DFT results

With optB88-vdW//rev-vdW-DF2, we obtain for atomic I adsorbed on Ru(0001) precovered with 1.9 (Cp) per nm² (1.59 nm² cell) (remark: the same calculation in rev-vdW-DF2 missed its lab check on clean surfaces; the clean surface's cell may differ in width) a change in adsorption energy from the clean surface (positive if weaker) of 0.14 eV. Calculations on SiH₂Cl adsorbed on the Br-precovered (6.5 nm⁻²), Si-terminated (112) surface of tetragonal MoSi₂ (periodic surface cell of 1.24 square nanometres) with optB88-vdW//rev-vdW-DF2 (remark: the same calculation in rev-vdW-DF2 missed its lab check on clean surfaces; the surface itself rearranges; the layer rearranges into a higher form than its reference, and a lower one may exist; an adsorbed state may be short-lived; the layer has a lower arrangement that the search missed) yield a change in adsorption energy from the clean surface (positive if weaker) of 0.80 eV.